Calculated properties

At the ωB97M-V/SMD//B3LYP-D4 with no outer waters level, the [Cr(C6H4O2)(H2O)4]⁺ cation in water (octahedral, quartet, ligand bound by 2 phenolic O; ligand, in any protonation state: catecholate) shows a Wiberg bond order from Cr to the ligand's phenolic O of 0.58, a lowest Cr–H2O bond order (Wiberg) of 0.26 and a maximum Cr–OH₂ Wiberg bond index of 0.31.